Simulation summary

Task: estimate the DFT-PBEsol result for ErCuGe (erbium copper germanide) (P6$_3$/mmc, no. 194).
Answer: formation energy per atom -0.67 eV per atom

Task: estimate the DFT-r2SCAN result for Cu5Pt3 (P4/mmm) (remark: doubtful: it includes the strain energy of another functional's geometry).
Answer: formation energy per atom -0.15 eV per atom

Task: estimate the MACE-MPA-0 (machine-learned potential) result for tetragonal SnAg2BeSe4 (I-4, #82).
Answer: formation energy per atom -0.39 eV per atom

Q: What does DFT-PBEsol give for Ca2MgSi2S7 (P-421m)?
A: The formation energy per atom is -1.30 eV per atom.